First-principles data

1. O vacancy near the interface of SiO2 on Si0.5Ge0.5(001) strained to Si, 5.7 Å into the amorphous SiO2 from interface 1, total charge 0, reaction: Si-Si + H2 → Si-H + H-Si: HSE (remark: one path at one site in one model; the reactants have a lower arrangement; not checked against measurements) energy of the initial state relative to the neutral site alone and H2 in the gas 0.63 eV
2. monoclinic ZrO2(-111), initially bare, with O replaced by 2 Br at 5.3 per nm², recoil ejection of ZrBr2 from the surface, simulated at 0 K in a 1.33 nm² cell, one trajectory: ZrBr2 (2 Zr-O and 2 Zr-Br bonds to the surface, Zr 1.93 Å below the highest atom) kicked as a whole along the outward normal with 12.04 eV, the departing fragment being the kicked atoms plus any ligands held on them, less any that have broken away: r²SCAN molecular dynamics (remark: may be off, as the trajectory didn't conserve energy well) greatest force pulling the departing fragment back 5.56 eV/Å, rise of the departing fragment at the greatest force 2.37 Å
3. wurtzite AlN [P63mc], Mn on Al's site, charge -1, spin 5/2, about C3v symmetry, nucleus: Al with 4 N at 1.85 to 1.90 Å, 3.09 Å from the atom with the most spin, mean of 3 alike: r²SCAN on HSE06 geometries (remark: the isotropic part lacks core polarization) isotropic ²⁷Al hyperfine coupling a 2.69 MHz, axial ²⁷Al hyperfine coupling b (A∥ = a + 2b) 0.63 MHz
4. gallium(III) phosphide (GaP), gallium-site silver (AgGa), total magnetic moment 2 μB for q = 0 and 1 μB for q = -1: r²SCAN (remark: the spin is unsure; such values missed their lab check) relaxation energy (charge 0, from the geometry of charge -1) 0.09 eV, Huang Rhys factor (charge 0, from the geometry of charge -1) 4.8, effective phonon energy (charge 0, along the 0/-1 configuration coordinate) 15 meV, relaxation energy (charge -1, from the geometry of charge 0) 0.10 eV, Huang Rhys factor (charge -1, from the geometry of charge 0) 5.1, effective phonon energy (charge -1, along the 0/-1 configuration coordinate) 16 meV
5. adsorbate-free W (110) facet, surface W atom (bonded to H and 10 W, and to C and Pt of the adsorbate; 0.1 Å above the adsorbate-free surface's top heavy atom) beside intact adsorbed Pt(MeCp)Me3, surface coverage 0.88 nm⁻²: r²SCAN ΔSCF on r²SCAN+rVV10 geometries (remark: its lab check passed, but had no case like this; partly dissociated, with a bond stretched by over 18%; at best metastable, as a reacted form is lower) core-level W 4f7/2 binding energy (from the Fermi level, calibrated to one measured line) 31.43 eV, core-level W 4f7/2 binding-energy shift (relative to the substrate's own line) 0.04 eV, initial-state part of the W 4f7/2 shift (relative to the substrate's own line) 0.16 eV, final-state (screening) part of the W 4f7/2 shift (relative to the substrate's own line) -0.12 eV
6. aluminium antimonide (AlSb) [F-43m], struck Sb lattice atom, PKA coordinated by 4 Al, 144-atom supercell, 0 K, recoil direction [0.17 -1 0.01], 48° from the direction to a bonded neighbor, impact parameter 1.8 Å with the Al atom 4.8 Å ahead: r²SCAN molecular dynamics (remark: not checked against measurements) energy stored in the relaxed damage (after a recoil of 14.3 eV) 7.14 eV
7. C [Fd-3m], Be on C's site next to Mg on C's site, charge 0, spin 1, about C3v symmetry: DD-PBE0 on HSE06 geometries (remark: such values missed their lab check; not corrected for spin contamination) zero-field splitting D (spin-spin part only) 2381 MHz, size of the zero-field splitting E (spin-spin part only) 0.00 MHz
8. amorphous InZnO_x (In/Zn = 5/1), Zn atom (bonded to 4 O; 3.81 Å from the defect) at an O vacancy (charge +2; the missing O was bonded to 3 In; nearest metals In at 2.3 Å, In at 2.5 Å, In at 3.0 Å, In at 3.6 Å and In at 3.7 Å): r²SCAN (remark: not checked against measurements; a learned potential made the glass; includes a lasting rearrangement of the glass; without the cell's charged background, about 0.2 eV higher per unit of positive charge; with the core hole its sign may differ) initial-state Zn 1s binding-energy shift (relative to its element's mean in the defect-free film) -0.40 eV, initial-state Zn 1s binding-energy shift (relative to the same atom without the defect) -0.12 eV
9. amorphous GaZnO_x (Ga/Zn = 5/1), Zn atom (bonded to 4 O at 1.96 to 2.00 Å), defect-free, melt-quenched sample 5: r²SCAN with semicore states (remark: such values missed their lab check; a learned potential made the glass) quadrupole coupling C_Q of ⁶⁷Zn -9.2 MHz
10. regular O atom near the interface of SiO2 on 4H-SiC(1-100), 1.3 Å into the amorphous SiO2 from interface 2, total charge +1, reaction: H in a bond of the channel → H on the interface's O: HISS + transition-state theory with a kT/h prefactor (remark: one path at one site in one model; the bonds that change differ from those named; not checked against measurements) log10 of the zero-point-corrected forward rate per second (at 125 °C) 1.0, log10 of the zero-point-corrected forward rate per second (at 400 °C) 6.1, log10 of the zero-point-corrected reverse rate per second (at 125 °C) -9.2, log10 of the zero-point-corrected reverse rate per second (at 400 °C) 0.1
11. Ni_4 on single-layer MoTe2, unreacted with the surface: r²SCAN+rVV10 (remark: this method missed its lab check; an atom lies within the surface; rests on an intact structure that is metastable against reacting with the surface; the flat form isn't level) energy of the heaped or upright form less the flat-lying form 1.29 eV
12. non-polar orthorhombic (Pbcn) HfO2 with Mg on 3.12% of the cation sites and W on 3.12% of the cation sites, stress-free, one quasi-random Hf30MgWO64 cell: DFT-LDA (remark: not checked against measurements) energy relative to the polar Pca21 phase 104.5 meV per formula unit
13. amorphous InGaO_x (In/Ga = 1/2), In atom (bonded to 5 O; to 6 O without the defect; 3.95 Å from the defect) at interstitial H (charge +1; as a hydroxyl; nearest metals Ga at 2.2 Å, Ga at 2.4 Å, Ga at 2.7 Å, Ga at 2.7 Å and Ga at 2.8 Å): LAK on r²SCAN geometries (remark: such values missed their lab check, which had only other elements; a learned potential made the glass; includes a lasting rearrangement of the glass) quadrupole coupling C_Q of ¹¹⁵In 279 MHz
14. single Re atom on free-standing ML 1H-MoSe2 with a pair of nearest-neighbour vacant Se columns: RPBE on r²SCAN+rVV10 geometries (remark: the same calculation in r2SCAN+rVV10 missed its lab check; the saddle is unconfirmed) energy relative to the free atom (at the transition state for passing through) -4.38 eV, energy relative to an adatom on the pristine sheet (at the transition state for passing through) -3.81 eV
15. scandium trialuminide (Al3Sc) [Pm-3m], L1_2, strain applied along the (110) plane normal, no lateral relaxation: r²SCAN (remark: past the first instability in r2SCAN) distance between the Al-Sc neighbours that the load stretches most (at 24% tensile strain) 3.580 Å, distance between the Al-Sc neighbours that the load stretches most (at 27% tensile strain) 3.666 Å, distance between the Al-Sc neighbours that the load stretches most (at 30% tensile strain) 3.753 Å, distance between the Al-Sc neighbours that the load stretches most (at 33% tensile strain) 3.840 Å, distance between the Al-Sc neighbours that the load stretches most (at 36% tensile strain) 3.926 Å, distance between the Al-Sc neighbours that the load stretches most (at 39% tensile strain) 4.013 Å
16. cobalt disilicide (CoSi2) [Fm-3m], phosphorus interstitial (P_i), P_Co plus the kicked-out Co atom, p_P2 = 1 bar, competing compounds not considered: r²SCAN (remark: not checked against measurements) log10 of the solubility in P atoms per host atom (100 °C) -7.7, log10 of the solubility in P atoms per host atom (400 °C) -6.2, log10 of the solubility in P atoms per host atom (800 °C) -5.5